DFT results

amorphous SiO2 with 4.1 OH per nm², bis(ethylbenzene)molybdenum adsorbed, 1.45 nm² cell by HSE06-D3(BJ)//r2SCAN+rVV10 (remark: not checked against measurements; one patch of a glass that a learned potential made; the slab has a lower form) → molecular adsorption energy (negative if bound) -1.32 eV